Simulation summary

At the r2SCAN with semicore states level, a Zn atom (bonded to 4 O at 1.91 to 2.03 Å) in amorphous indium-zinc oxide (1:3 In:Zn) (defect-free, melt-quenched sample 3) (remark: such values missed their lab check; a learned potential made the glass) shows a ⁶⁷Zn NMR quadrupolar coupling parameter C_Q of 15.3 MHz.

According to r2SCAN on HSE06 geometries, a titanium interstitial (Ti_{i}) in monoclinic hafnium oxide (space group #14) (charge -1, spin 1/2, about C1 symmetry, nucleus: O with 4 Hf at 2.12 to 2.24 Å, 4.53 Å from the atom with the most spin) has a spin-up minus spin-down electron count in the atom's Voronoi cell of 0.011 electrons.

According to RPBE//rev-vdW-DF2, the W(C2H5)F4* fragmentation step giving WF4* + C2H5* on an W(110) slab has an activation energy from the adsorbed reactant of 0.42 eV.

According to r2SCAN, one hydrogen atom introduced into the amorphous W2N structure (single supercell, lowest-energy position, d(W) = 1.94, 1.96, 1.98 Å) (remark: a learned potential made the glass) has a partial charge on hydrogen from Bader analysis of -0.43 e, an estimated hydrogen partial volume v_H of 0.8 Å3 and a max. displacement u_max of the host atoms (reached by N) of 0.09 Å.

At the rev-vdW-DF2 level, the conversion of adsorbed cyclo[C(CH)CCHCHCH] into adsorbed CHCCHCHCHC on the Si-terminated (011) face of IrSi (axis order b < a < c) (remark: not checked against measurements) shows a reaction energy with each species adsorbed separately of 0.92 eV.

According to r2SCAN, an O atom (bonded to 3 Ga at 1.88 to 1.92 Å) (the higher in coupling of 2 such) in Ga2O3 (amorphous) (defect-free, melt-quenched sample 2) (remark: such values missed their lab check; a learned potential made the glass) has a NQCC C_Q for ¹⁷O of 5.43 MHz and an EFG asymmetry parameter η of 0.68.

At the r2SCAN+rVV10 level, a shorted MIM capacitor with a wurtzite Al0.67Sc0.33N(0001) dielectric and Pt(111) electrodes (tFE = 6 cation layers, ordered alloy (minority-cation zigzag chains), Pt (fcc) strained to the FE, abrupt interfaces, single domain) (remark: not checked against measurements) shows a lower principal misfit strain in the electrode fitted to the film (+ tensile, − compressive) of 1.3 % and a first principal strain ε1 of the electrode lattice-matched to the film (tension positive) of 1.8 %.

According to RPBE on rescaled r2SCAN geometries, a free-standing 2.18 nm thick (111) film of NiSi2 (space group Fm-3m) (21 atomic layers, both faces Si-terminated and cut 0.78 Å above the next Ni layer, 300 K, current along [1-21]) (remark: not checked against measurements) has a ballistic conductance normalised to width of 14.8 G₀/nm, an area-normalized ballistic conductance of 0.519 ×10¹⁵ S/m², a ballistic conductance per area normalized to the bulk value of 0.836 and a conductivity ratio σ/σ_bulk assuming equal, constant relaxation times of 0.679.

At the scalar-relativistic CCSD(T) level, an isolated pair of neutral Te and Lu atoms (lowest electronic state found, head-on collision, by centre-of-mass energy) (remark: not checked against measurements) shows a distance of closest approach at 1 eV of 2.035 Å, a distance of closest approach at 3 eV of 1.960 Å, a distance of closest approach at 10 eV of 1.792 Å, a distance of closest approach at 30 eV of 1.554 Å, a distance of closest approach at 100 eV of 1.252 Å and a distance of closest approach at 300 eV of 0.987 Å.

At the r2SCAN+rVV10 level, a pseudomorphic Ti overlayer on Nb(110) (remark: this method missed its lab check on wetting) shows a layer 1 addition energy per atom, relative to the equilibrium bulk metal (negative: wets) of -0.16 eV, a per-atom energy of added monolayer 2 with the unstrained bulk metal as zero of 0.03 eV, a per-atom energy of added monolayer 3 with the unstrained bulk metal as zero of 0.08 eV, a change in surface free energy from the first ML at 0 K, with the metal chemical potential set to the bulk metal of -0.34 J/m2, a per-atom atomization energy of the first adsorbed monolayer, to free atoms and the bare substrate of 5.04 eV and a first-monolayer subsurface energy relative to the surface overlayer, per atom (negative if burial is favoured) of 0.25 eV.

At the r2SCAN+rVV10 level, NO on clean amorphous InGaZnO4 (molecular adsorption, coverage 0.86 nm⁻²) (remark: not checked against measurements; one small patch, and a learned potential made the glass; a bond of the surface opens) shows an adsorption energy (negative if bound) of -0.48 eV.

According to r2SCAN, interstitial Si in β-Si3N4 (space group P63/m) (in its lowest form at each charge) (remark: not checked against measurements) has a (2+/+) level relative to the valence band maximum of 1.56 eV, a shift per unit pressure of the (+2/+1) defect level measured from the valence band edge, ET − EV of 0 meV/GPa and a pressure derivative of the (+2/+1) level depth below the conduction-band minimum of 14 meV/GPa.

According to CCSD(T)//ωB97X-D3(BJ), TiF4 + SiH(CH3)3 → TiHF3 + SiF(CH3)3 (gas-phase ligand exchange) (remark: not checked against measurements; its basis overbinds saddles with such heavy atoms, so the barrier is probably too low) has an enthalpy of activation at 298 K (singlet pathway, from separated reactants) of 85.3 kJ/mol.

According to r2SCAN-D4/SMD//B3LYP-D4, the H3PO4-assisted Si-O hydrolysis step in aqueous etching of SiO2 (modeled by the Si(OSiH3)3-OSiH3 cluster) (extra explicit H2O: 3, etchant: 1 mol/L, pathway: direct, no adduct) (remark: this method missed its lab check; the change with temperature is unreliable) has a base-10 logarithm of the per-bond Eyring rate in s⁻¹ at 80 °C and an etchant concentration of 1 mol L⁻¹ of -1.4 and a base-10 logarithm of the per-bond Eyring rate in s⁻¹ at 160 °C and an etchant concentration of 1 mol L⁻¹ of -1.0.

At the scalar-relativistic MP2 level, a single gas-phase pair of neutral N and As atoms (lowest-energy state found, with respect to the isolated atoms) (remark: not checked against measurements) shows an E_int at R = 0.125 Å of 10920.9 eV, an E_int at R = 0.15 Å of 7858.7 eV, an E_int at R = 0.2 Å of 4478.0 eV, an E_int at R = 0.25 Å of 2833.4 eV, an E_int at R = 0.3 Å of 1931.5 eV and an E_int at R = 0.35 Å of 1325.8 eV.

According to HSE06 (partly with r2SCAN force constants) + T-matrix and Boltzmann transport, a copper interstitial (Cu_{i}) in zincblende indium phosphide (+1 charge state, 1 × 10²⁰ defects per cm³, excluding phonon scattering by free carriers) (remark: the same calculation in r2SCAN missed its lab check on dopants that give free carriers; the defect's scattering is probably a little low; rough, as it relaxed to another structure than r2SCAN's; that move may be an artifact of one k-point) has an average defect scattering rate of 0.5 THz phonons from the force-constant difference alone of 0.0062 ns⁻¹, an average defect scattering rate of 1 THz phonons from the force-constant difference alone of 0.25 ns⁻¹, an average defect scattering rate of 1.5 THz phonons from the force-constant difference alone of 5.5 ns⁻¹, an average defect scattering rate of 2 THz phonons from the force-constant difference alone of 24 ns⁻¹ and an average defect scattering rate of 3 THz phonons from the force-constant difference alone of 20 ns⁻¹.

At the rev-vdW-DF2//r2SCAN+rVV10 level, the reaction Si-H* + aniline → Si-NHPh* + H2 on Si(100)-(2×1) surface with one OH and one H per dimer and all OH groups aligned on one side of the row (in-plane cell area 1.18 nm²) (remark: not checked against measurements) shows a ΔE_rxn (separated reactants → adsorbed products) of -0.40 eV, a reaction energy from the separated reactants to the separated products of -0.31 eV, an overall reaction energy, separated reactants to separated products (annealed surface) of -0.51 eV and an energy required to desorb the gaseous product of 0.08 eV.

According to r2SCAN, boron incorporated on the oxygen sublattice (BO) in C-type dysprosium oxide has a Bader charge on B for defect charge state q = -2 of -1.83 e and a Bader charge on B for defect charge state q = -3 of -2.13 e.

At the PBE0-D3(BJ)//ωB97X-D3(BJ) level, the gas-phase dissociative ionization e⁻ + Ir(CO)(CNMe) → Ir(CO)⁺ + CNMe + 2 e⁻ (CNMe: methyl isocyanide) (remark: not checked against measurements) shows a thermodynamic threshold energy at 0 K of 11.04 eV.

According to CCSD(T)//PBE0-D3(BJ), the gas-phase reaction GeMe3(NEtMe) → GeMe3(NHMe) + C2H4 (remark: not checked against measurements) has a ΔH_298K for the reaction of 74.5 kJ/mol.

At the RPBE//r2SCAN+rVV10 level, an inhibitor layer of pivalic acid (bound by tBuCOOH → C5H9O* + O* + ½ H2) on bare Mo(110) slab (in-plane cell area 1.54 nm²) (remark: r2SCAN+rVV10 missed its lab check on layers' densities and losses; the first product reacted further) shows a coverage-dependent reaction energy per added molecule (0 to 0.7 molecules per nm²) of -2.33 eV, a coverage-dependent reaction energy per added molecule (0.7 to 1.3 molecules per nm²) of -2.35 eV, a coverage-dependent reaction energy per added molecule (1.3 to 2 molecules per nm²) of -1.95 eV, a coverage-dependent reaction energy per added molecule (2 to 2.6 molecules per nm²) of -1.25 eV and a coverage-dependent reaction energy per added molecule (2.6 to 3.3 molecules per nm²) of 1.37 eV.

At the TASK level, an O vacancy near the interface of Al2O3 on GaN(0001) (2.9 Å into the amorphous Al2O3 from interface 2, the N face, (000-1), of GaN against Al2O3, at a site bonded to 3 Al) (remark: one site in one model; shallow levels aren't counted; includes a wider rearrangement of the stack; a lower structure may be missing) shows a stable charge state at the VBM of GaN of 2 e and a lowest-energy charge state with the Fermi level at the GaN CBM of 0.00 e.

At the r2SCAN level, an O atom (bonded to 3 In and 1 Zn; 3.84 Å from the defect) at interstitial H (charge +1; as a hydroxyl; nearest metals Zn at 2.5 Å, Zn at 2.6 Å, In at 2.6 Å, In at 2.6 Å and Zn at 2.8 Å) in amorphous indium-zinc oxide (1:2 In:Zn) (remark: not checked against measurements; a learned potential made the glass; without the cell's charged background, about 0.2 eV higher per unit of positive charge; with the core hole its sign may differ) shows an O 1s XPS binding energy shift (initial-state approximation) referenced to the mean of all O sites in the defect-free film of 0.01 eV and an O 1s binding energy shift without final-state effects, relative to the same atom in the absence of the defect of 0.10 eV.

According to r2SCAN, an oxygen-on-nitrogen antisite defect complexed with a silicon vacancy defect (ON–VSi) in sinoite (disilicon dinitride oxide) (energetically preferred configuration in each charge state) (remark: not checked against measurements) has a (0/-) level relative to the valence band maximum of 1.36 eV, a shift per unit pressure of the (0/-1) defect level measured from the valence band edge, ET − EV of 17 meV/GPa and a pressure derivative of the (0/-1) level depth below the conduction-band minimum of 49 meV/GPa.